First-principles data

mTASK run on Mg4HgS5 (R3m, rhombohedral) finished: average electron effective mass = 0.39 mₑ
DFT (PBEsol) run on K3Sc3Se2STe3 (Cm, monoclinic), uniaxial [100] strain of +1.6%, laterally clamped finished: strain energy = 1.609 meV atom⁻¹, applied uniaxial stress (σ > 0 for tension) = 1.151 GPa